Simulation summary

1. Al3 As2 Bi1 [I-4m2], (100) surface plane, 4.2 Å thick: PBEsol VBM depth below vacuum 4.63 eV